At the hybrid DFT (HSE06) level, V$_3$RuRh$_4$ (Amm2, no. 38) (remark: doubtful: the cells may be in different spin or electronic states, so their differences needn't come from the stated change) shows a N(E) within ~0.4 eV of E$_F$ of 0.595 states/eV per atom. According to mBEEF, titanium at the zirconium position in ScHfZr$_2$N (P2/m, no. 10) (1 in every 12 substituted) (remark: doubtful: it includes the strain energy of another functional's geometry) has a substitution energy of 0.3 eV.